Within HSE06, Pd3Au2Al (C2/m) is found to have a density of electronic states g(E) within roughly 0.4 eV on either side of the Fermi level of 0.220 states/eV per atom.
the SrPt2InSb(010) surface (P21/m, #11) (6.8 Å slab) was studied in TM (remark: doubtful: it includes the strain energy of another functional's geometry), where its surface energy per unit area equals 1.06 J m⁻².